DFT results

At the r²SCAN level, CaAuZn3 intermetallic (Cmcm) shows a real dielectric function ε_1(633 nm) of -21 and an imaginary part of the dielectric constant at a wavelength of 633 nm of 15.
According to r2SCAN+U, bismuth iron scandium oxide (BiFe2ScO6) (R3) has a formation energy per atom of -2.12 eV/atom.
At the r2SCAN + SOC level, potassium scandium zirconium telluride (K2Sc2ZrTe6) (C2/m) shows a SOC-induced valence-band spin splitting of 0.00 meV, a valence-band spin-splitting constant of 0.00 eV Å, a spin splitting of the conduction band of 0.00 meV and a coefficient α of the linear-in-k spin splitting in the conduction band of 0.00 eV Å.
At the r²SCAN level, YCu2In intermetallic (Pmma) shows a lightness in the CIE L*a*b* color space of 78, an a* of 3, a CIELAB b* (+ yellow, − blue) of 1 and a C*_ab of 3.
According to r²SCAN, Sc5Ni4Ge4Si2 (Immm) has a magnitude of C_Q(Ge) of 37.0 MHz, a highest zero-field quadrupole resonance frequency of the Ge nuclei of 6.01 MHz, an EFG tensor eigenvalue V_zz for Si of 2.08 ×10²¹ V/m² and a quadrupole asymmetry parameter for silicon of 0.05.
According to HSE, europium iridium oxide (Eu3IrO7) (Cmcm) has a calculated electronic band gap of 0.92 eV.
According to r²SCAN, Ca2Ir2ZnAl (Ibam) has a volume per atom of 20.0 Å³/atom.
At the r²SCAN level, titanium manganese boride (TiMnB) (P-62m) shows an incompressibility of 194 GPa.
According to HSE, PaOCl2 (Pbam) has a calculated min. direct gap of 2.51 eV.
At the r²SCAN level, strontium rhodium platinum nitride (Sr2RhPtN) (P4/mmm) shows an EFG tensor eigenvalue V_zz for N of -4.71 ×10²¹ V/m², a quadrupole asymmetry parameter for nitrogen of 0.00, a magnitude of C_Q(N) of 2.33 MHz and a highest zero-field quadrupole resonance frequency of the N nuclei of 1.75 MHz.
At the r²SCAN level, LaAg3Al intermetallic (I4mm) shows a nearest-neighbour Ag–Al distance of 2.57 angstrom and a nearest-neighbour La–Ag distance of 3.31 angstrom.
At the r²SCAN level, lanthanum magnesium zinc sulfide (La2MgZnS5) (Cmc21) shows an electron effective mass along [100] of 0.52 m₀, an electron mass parallel to the c-axis of 0.65 m₀ and an effective electron mass in the b direction of 1.5 m₀.